DFT results

| formula | space group | functional | spin Hall conductivity (HSE06) [ħ/e S/cm] | SHC for spin along the spin-current direction (HSE06) [ħ/e S/cm] |
|---|---|---|---|---|
| η-Ta<sub>2</sub>N<sub>3</sub> | - | HSE06, intrinsic part, bands filled at 300 K | -46 | 17 |
| CaAuSb | P63/mmc | HSE06, intrinsic part, bands filled at 300 K | 109 | 147 |